Computed values

Task: estimate the HSE result for K2TeSe2 (space group Cmc21).
Answer: calculated band-gap energy 1.33 eV

Q: What does GGA-PBEsol give for Na4AuHg (space group I422, No. 97) (wavelength: 633, thickness: 10)?
A: The minimum ħω_p over polarizations is 4.61 eV, the R(633 nm) is 83 %, the localized surface plasmon resonance quality factor −ε_1/ε_2 at 633 nm is 3.37, the L* is 91, the a* value is -1 and the CIELAB b* is 9.